We ran r2SCAN+rVV10 on orthorhombic BiSb₃S₆ (Pmn2₁, #31) and found that its volume per atom is 24.7 A^3/atom.